Compound, Symmetry, Case, Functional, Remark, Result
bixbyite diindium trioxide, -, "Na_In center, charge -1, spin 1/2, on the In site with 6 O at a mean 2.18 Å, about C1 symmetry, nucleus: In with 6 O at 2.12 to 2.22 Å, 2.16 Å from the atom with the most spin", DD-PBE0 on HSE06 geometries, this charge is never the stable one, quadrupolar coupling constant C_Q of ¹¹⁵In -95.8 MHz; integrated spin magnetization in the atom's Voronoi volume -0.008 electrons
InGaZnO4, P2/m, "Li on Zn's site, Ga and Zn ordered in rows, charge 0, spin 1/2, about C1 symmetry, nucleus: In with 6 O at 2.14 to 2.26 Å, 3.11 Å from the atom with the most spin", HSE06 hybrid DFT, -, quadrupolar coupling constant C_Q of ¹¹⁵In 209 MHz; EFG asymmetry parameter η 0.58; integrated spin magnetization in the atom's Voronoi volume -0.003 electrons; atomic s spin population ρ_s (PAW sphere) -0.001 electrons; local p-channel spin population (PAW-sphere projection) -0.002 electrons